DFT results

Formula & Symmetry & Method & Mean distance from the K site to its 2 nearest neighbours [Å] \\
\hline
KAlSe$_{2}$O$_{8}$ & #12 & r2SCAN meta-GGA & 2.803 \\